Within r2SCAN+rVV10, the band of the antisymmetric deformation of CH3 bonded to Si (6 modes per cell) at the reacting site after the step N-H* + SiMe3(NMe2) → N-SiMe3* + HNMe2 on (NH2 + H)/Si(100)-(2×1) with one pair on every dimer and all pairs oriented alike along the row (1.2 nm² per periodic cell) (remark: not checked against measurements; the product may have lower forms) is found to have an out-of-plane IR intensity per cell of 8.5 km/mol. Within r2SCAN+rVV10, the etch step *HfF + HF(g) → *HfF-F + H (on 1 O), where F is shared with Hf (HF splitting its H-F bond; once the site has reacted with 1 HF) on bare monoclinic HfO2(-111) (1.31 nm² cell) (remark: not checked against measurements; a higher saddle may lie on the way; the saddle covers only a later part of the step; the saddle covers only part of the step) is found to have a reverse barrier of 0.05 eV. A surface S atom (bonded to 3 Zn; accepting an H bond from N, accepting an H bond from S; 2.0 Å below the adsorbate-free surface's top heavy atom) beside reacted NH3 (turned into NH4 (with H from the slab, with no bond to the surface)) on zinc-blende ZnS(110) with one H2S per top-layer Zn, one third dissociated to SH + H (0.82 nm⁻² coverage) was studied in r2SCAN ΔSCF on r2SCAN+rVV10 geometries (remark: its lab check passed, but had no case like this; the surface is metastable, as it has a lower form; other products may be lower), where its binding energy E_b of the sulfur 2p3/2 level with respect to the vacuum level of the surface without adsorbates (calibrated to one measured line) equals 166.11 eV, its sulfur 2p3/2 core-electron binding energy shift (ΔCEBE) from the same level in the substrate equals -0.26 eV, its initial-state contribution to the S 2p3/2 core-level shift relative to the substrate peak equals -0.39 eV and its final-state relaxation term in BE(S 2p3/2) − BE(substrate S 2p3/2) equals 0.13 eV. Within binary-encounter-Bethe (BEB) theory on G0W0 levels//ωB97X-D3(BJ), gaseous SiI(OMe)3 (name: iodotrimethoxysilane) (remark: not checked against measurements) is found to have an electron-impact TICS at 10 eV of 0.0670 Å², an electron-impact TICS at 12 eV of 1.03 Å², an electron-impact TICS at 15 eV of 3.45 Å², an electron-impact TICS at 20 eV of 8.09 Å², an electron-impact TICS at 30 eV of 15.0 Å² and an electron-impact TICS at 50 eV of 20.6 Å². Within DD-PBE0 on HSE06 geometries, Ge on Al's site next to Zr on Al's site in alpha-Al2O3 in R-3c (charge +1, spin 1/2, about C3 symmetry, nucleus: O with 2 Al at 1.82 to 1.83 Å and 1 Zr at 2.08 Å, 2.34 Å from the atom with the most spin, mean of 3 alike) (remark: this charge is never the stable one) is found to have an isotropic hyperfine parameter a for ¹⁷O of -76.7 MHz, a ¹⁷O anisotropic hfi parameter (A∥ − a)/2 of -19.7 MHz and a ∫(ρ↑ − ρ↓) dV over the atom's Voronoi cell of 0.121 electrons. Within r2SCAN-D4//ωB97X-D3(BJ), the gas-phase abstraction ScCp2Cl + H → ScCp2 + HCl (remark: the same calculation in ωB97M-V missed its lab check on activation energies; the saddle lies below the separated products) is found to have an activation enthalpy ΔH‡ at 298 K for the doublet pathway from isolated reactants of 27.7 kJ mol⁻¹. Within r2SCAN-D4/SMD//B3LYP-D4, the reaction in water in which HF, acting with H3PO4, cleaves the Si–N bond of a Si(CH3)2(NH2)-NHSiH3 cluster used to model SiCN (3 more waters included explicitly, 1 mol dm⁻³ etchant with its components already associated, proceeds associatively) (remark: this method missed its lab check; ωB97M-V's Si-N barriers are far below those from measured etch rates) is found to have a Gibbs free energy of activation ΔG‡ at 25 °C for the greatest climb from the reactants or any previously reached minimum of 32.4 kJ mol⁻¹ and a log10 of the Eyring rate constant per bond (s⁻¹) at 25 °C and 1 M preassociated etchant of 7.1. Within r2SCAN+rVV10//rev-vdW-DF2, gaseous InC12H27O3 in the saturated vapor over solid In2(OtBu)6 (molecular crystal, space group P-1, 1 formula unit per primitive cell, an ordered model of a disordered crystal) (remark: the same calculation in rev-vdW-DF2 missed its lab check on differences between like compounds; melting and decomposition are ignored; a very soft mode may overstate the entropy and pressure) is found to have a mol. frac. at temp. where VP is 1 Torr of 4.4e-07. Within r2SCAN on HSE06 geometries, the Si–Cl complex (Si(C)–Cl(C)) in 4H-SiC in P63mc (4H polytype, charge +2, spin 1/2, on the hexagonal site of C and the quasi-cubic site of C, about Cs symmetry, nucleus: Si with 4 C at 1.88 to 1.89 Å and 1 Si at 2.64 Å, 2.64 Å from the atom with the most spin, mean of 2 alike) is found to have a ∫(ρ↑ − ρ↓) dV over the atom's Voronoi cell of 0.044 electrons. A surface Al atom (bonded to 3 N, and to C of the adsorbate; 1.8 Å below the adsorbate-free surface's top heavy atom) beside reacted ZnEt2 (split into C2H5Zn (on F) and C2H5 (on Al)) on AlN(0001), with three F for every four top Al atoms (coverage 1.00 per nm²) was studied in PBEsol ΔSCF on r2SCAN+rVV10 geometries (remark: its lab check passed, but had no case like this; the slab has an unscreened polarization field; the slab's own field lowers the top's lines by roughly 0.55 eV against the substrate's; its calibration, in a metal, may not carry over; other products may be lower), where its binding energy E_b of the aluminum 2p3/2 level with respect to the vacuum level of the surface without adsorbates (calibrated to one measured line) equals 80.30 eV. Within r2SCAN+rVV10//rev-vdW-DF2, the reaction Ru(PhEt)(chd)* → Ru(PhEt)* + chd* on Ru(0001) precovered with 7.5 O per nm² (1.59 nm² cell, PhEt: ethylbenzene, chd: 1,3-cyclohexadiene) (remark: the same calculation in rev-vdW-DF2 missed its lab check on clean surfaces' barriers; the path may rise further; only an estimate, as no saddle converged) is found to have an intrinsic activation energy of the surface step, from the adsorbed reactant of 1.37 eV. Within r2SCAN+rVV10, polar orthorhombic Hf0.5Zr0.5O2 (space group Pca2_1) with 6.25% of the cations replaced by La and 3.12% of the anions replaced by Cl (fully relaxed, one Hf15Zr15La2O62Cl2 special quasirandom structure (SQS), single-domain, x_1 along the long axis and x_3 along P, with P referenced to fluorite) (remark: not checked against measurements) is found to have a d33 of -2.8 pm/V, a d31 of -2.4 pm/V, a d32 of -3.2 pm/V, a d15 of -2.6 pm/V, a d24 of 8.1 pm/V and a d33,f piezo coefficient of a clamped thin film (c-axis direction) of -4.62 pm/V. The O–Be complex (O(C)–Be(C)) in cubic diamond (C) (charge -2, atom: Be with 1 O at 1.59 Å and 3 C at 1.64 to 1.65 Å, part of the defect) was studied in PBEsol ΔSCF on r2SCAN geometries (remark: such values missed their lab check, which had only other elements; one k-point can split like atoms by about 0.3 eV), where its Be 1s core-level shift with respect to Be_C in the -2 charge state equals 1.64 eV. Within detailed balance with unit sticking on r2SCAN+rVV10//rev-vdW-DF2, Al(CH3)Cl2 on Al/Cu-terminated θ-CuAl2(101) (remark: the same calculation in rev-vdW-DF2 missed its lab check on binding energies) is found to have a log10 of the desorption rate constant in s⁻¹ at 200 °C of 0.2, a log10 of the desorption rate constant in s⁻¹ at 300 °C of 3.1 and a log10 of the desorption rate constant in s⁻¹ at 400 °C of 5.1. Within TASK on r2SCAN geometries, α-Ga2O3 (R-3c) containing 2.6×10²¹ cm⁻³ substitutional Ge on Ga sites (6.25% site fraction) (without spin-orbit coupling, periodic arrangement of neutral dopant atoms, undoped bulk r2SCAN cell dimensions) (remark: not checked against measurements) is found to have an impurity scattering potential for electrons (rms matrix element times cell volume) at q = 0.86 Å⁻¹ and 1.91 eV from the conduction band edge of 82 eV Å³. interstitial O near the interface of SiO2 on the polar faces of 4H-SiC (model 3) (2.8 Å into the amorphous SiO2 from interface 1, the Si face, (0001), of 4H-SiC against SiO2, bonded to 2 Si at charge 0, bonded to 2 Si at charge -2) was studied in TASK (remark: one site in one model; shallow levels aren't counted; the defect moves or rebonds away from this site), where its stable charge state q at E_F = E_V (4H-SiC) equals 0.00 e and its thermodynamically stable charge state with the Fermi level at the 4H-SiC CBM equals -2 e.